Calculated properties

| crystal | symmetry | system | method | remark | result |
|---|---|---|---|---|---|
| ZnTe | F-43m, no. 216 | N_i, with the pure elements as reservoirs | hybrid DFT (HSE06) | a lower state may be missing; not checked against measurements | energy of defect formation with the Fermi level at the gap centre 3.78 eV; most stable charge state with the Fermi level at midgap -1 e; defect formation energy of the +1 charge state for E_F at the valence band edge 3.56 eV; defect formation energy of the 0 charge state for E_F at the valence band edge 3.88 eV; defect formation energy of the -1 charge state for E_F at the valence band edge 4.94 eV; defect formation energy of the -3 charge state for E_F at the valence band edge 9.17 eV |
| 2H-MoS2 | - | K_i, with the pure elements as reservoirs | hybrid DFT (HSE06) | a lower state may be missing; not checked against measurements | energy of defect formation with the Fermi level at the gap centre 1.14 eV; most stable charge state with the Fermi level at midgap 1 e; defect formation energy of the +1 charge state for E_F at the valence band edge 0.41 eV |
| Al2MgO4 spinel | - | Ba_Mg, with the pure elements as reservoirs | r2SCAN with HSE06 band edges | not converged with the cell's size; not checked against measurements | energy of defect formation with the Fermi level at the gap centre 4.12 eV; most stable charge state with the Fermi level at midgap 0.00 e |
| Ge4Se3S | P-1 | interstitial F, an ordered alloy, with the pure elements as reservoirs | hybrid DFT (HSE06) | a lower state may be missing; not checked against measurements | energy of defect formation with the Fermi level at the gap centre -2.26 eV; most stable charge state with the Fermi level at midgap 1 e; defect formation energy of the +1 charge state for E_F at the valence band edge -3.00 eV; defect formation energy of the -1 charge state for E_F at the valence band edge -1.13 eV |